Calculated properties

Crystal  System  Theory  Number of Al lattice sites left unoccupied  Number of F lattice sites left unoccupied  Number of displaced atoms remaining (interstitial, off-site or antisite)  Number of atoms that replaced another atom of the same element  Final distance of the primary recoil atom from its original lattice site [angstrom]
AlF3  recoiling Al atom, α-AlF3 structure, bonded to 6 F, 176-atom cell at 0 K, kicked along [1 -0.81 -0.19 0.09], 38° from pointing at a bonded neighbour, on a line that passes 1.0 Å from the F atom 3.4 Å ahead, one trajectory after a recoil of 42.8 eV  r2SCAN molecular dynamics  0.00  1  2  0.00  0.3